Simulation summary

* Si on Ga's site with added H near the interface of pseudomorphic Al0.25Ga0.75N on GaN(0001), interface 1 (Al₀.₂₅Ga₀.₇₅N on Ga-polar GaN(0001)), 3.6 Å into the GaN: r2SCAN (remark: one site in one model; the passivant doesn't stay bonded at the defect; not checked against measurements) H binding energy (positive if bound) relative to interstitial H 5.3 Å into GaN, Fermi level at the GaN VBM -0.31 eV, Eb (positive = bound) vs. H_i at 5.3 Å depth in GaN, EF = (EV + EC)/2 of GaN -0.31 eV